{"formula": "TaMn2Ge", "sg": "Fm-3m", "case": "(110) surface, 6.2 Å film", "xc": "WC", "DOS within ~0.2 eV of EF [states/eV per atom]": 0.875, "DOS spin polarization near EF [%]": -21.74, "largest on-site spin moment [μB]": 3.125}